Calculated properties

compound, space group, system, method, remark, result
rhombohedral ZnInGaO4, "R3m, No. 160", "arsenic replacing zinc (AsZn), ordered host, 1×10²⁰ defects per cm³ in charge state +3, excluding free-carrier scattering", r2SCAN + T-matrix and Boltzmann transport, "this method missed its lab check on dopants that give free carriers; the defect's scattering is probably a little low; the real, disordered material conducts heat much less well", average defect scattering rate of 0.5 THz phonons from the force-constant difference alone 0.11 ns⁻¹; average defect scattering rate of 1 THz phonons from the force-constant difference alone 2.6 ns⁻¹
zinc-blende InP, "F-43m, No. 216", "arsenic interstitial (As_i), neutral charge state, 1 unpaired electron, defect concentration 1 × 10²⁰ cm⁻³", r2SCAN + T-matrix and Boltzmann transport, this method missed its lab check; leaves out scattering by the defect's spin or reorientation; its structure depends on the supercell's size, average defect scattering rate of 0.5 THz phonons from the force-constant difference alone 0.46 ns⁻¹; average defect scattering rate of 1 THz phonons from the force-constant difference alone 41 ns⁻¹; average defect scattering rate of 1.5 THz phonons from the force-constant difference alone 86 ns⁻¹; average defect scattering rate of 2 THz phonons from the force-constant difference alone 74 ns⁻¹; average defect scattering rate of 3 THz phonons from the force-constant difference alone 47 ns⁻¹
zinc-blende GaAs, F-43m, "Ni on Ga's site, neutral, 3 unpaired electrons, 1e20 defects/cm³", HSE06 (partly with r2SCAN force constants) + T-matrix and Boltzmann transport, "the same calculation in r2SCAN missed its lab check; leaves out scattering by the defect's spin or reorientation; from a small supercell, whose images affect the defect strongly", average defect scattering rate of 0.5 THz phonons from the force-constant difference alone 0.043 ns⁻¹; average defect scattering rate of 1 THz phonons from the force-constant difference alone 1.7 ns⁻¹; average defect scattering rate of 1.5 THz phonons from the force-constant difference alone 19 ns⁻¹; average defect scattering rate of 2 THz phonons from the force-constant difference alone 25 ns⁻¹; average defect scattering rate of 3 THz phonons from the force-constant difference alone 38 ns⁻¹; average defect scattering rate of 4 THz phonons from the force-constant difference alone 9.3 ns⁻¹
zinc-blende AlAs, F-43m, "Ni on Al's site, neutral, 3 unpaired electrons, 1e20 defects/cm³", HSE06 (partly with r2SCAN force constants) + T-matrix and Boltzmann transport, the same calculation in r2SCAN missed its lab check; leaves out scattering by the defect's spin or reorientation, average defect scattering rate of 0.5 THz phonons from the force-constant difference alone 0.011 ns⁻¹; average defect scattering rate of 1 THz phonons from the force-constant difference alone 0.18 ns⁻¹; average defect scattering rate of 1.5 THz phonons from the force-constant difference alone 0.97 ns⁻¹; average defect scattering rate of 2 THz phonons from the force-constant difference alone 6.6 ns⁻¹; average defect scattering rate of 3 THz phonons from the force-constant difference alone 44 ns⁻¹; average defect scattering rate of 4 THz phonons from the force-constant difference alone 41 ns⁻¹